Calculations on cyclo[CCCCHCH(O)CH]* + * → cyclo[CCCCCH(O)CH]* + H* over Mo(110) with RPBE//rev-vdW-DF2 yield an E$_{TS}$ − E$_{IS}$, with the adsorbed reactant as initial state of 0.84 eV.

Calculations on the surface reaction AlH$_{2}$(Me-amd)(ads) → AlH$_{2}$(ads) + Me-amd(ads) on Al/Sc-terminated Al$_{3}$Sc(111) (Me-amd: N,N'-dimethylacetamidinate) with rev-vdW-DF2 (remark: this method missed its lab check; DFT didn't follow the whole path) yield an E$_{TS}$ − E$_{IS}$, with the adsorbed reactant as initial state of 0.31 eV and a TS energy vs. gas-phase reactant of -1.16 eV.

With optB88-vdW//rev-vdW-DF2, we obtain for SiH$_{3}$N(CH$_{3}$)$_{2}$* ⟶ SiH$_{2}$N(CH$_{3}$)$_{2}$* + H* at the Si-terminated (011) facet of IrSi (lattice constants b < a < c) (remark: the same calculation in rev-vdW-DF2 missed its lab check; a pose with a barely broken bond is lower; it probably has a faster way to split; the saddle is mainly another motion than the bond's breaking) an E$_{TS}$ − E$_{IS}$, with the adsorbed reactant as initial state of 0.09 eV.

Calculations on the elementary step RhH(PF$_{3}$)$_{2}$* → Rh(PF$_{3}$)$_{2}$* + H* at the Al/Rh-terminated (110) surface of RhAl with rev-vdW-DF2 (remark: this method missed its lab check) yield an E$_{TS}$ − E$_{IS}$, with the adsorbed reactant as initial state of 0.06 eV.